{"formula": "hafnia", "sg": "Pca21, orthorhombic", "case": "W on the Hf site, net spin moment: 2 μB for charge -2, 1 μB for charge -3", "xc": "HSE06 hybrid DFT", "remark": "one charge is never the lowest (negative U); such values missed their lab check", "emission width at 0 K (hole capture at charge -3) [eV]": 0.42}
{"formula": "2H-aluminum nitride", "case": "Ca-H pair (Ca_Al–H_i), net spin moment: 1 μB for charge +1, 0 μB for charge 0", "xc": "HSE06 hybrid DFT", "remark": "such values missed their lab check", "emission width at 0 K (electron capture at charge +1) [eV]": 0.55}
{"formula": "3C-silicon carbide", "sg": "F-43m, cubic", "case": "Be on the Si site, net spin moment: 1 μB for charge -1, 0 μB for charge -2", "xc": "DD-r2SCAN", "remark": "such values missed their lab check", "emission width at 0 K (hole capture at charge -2) [eV]": 0.39}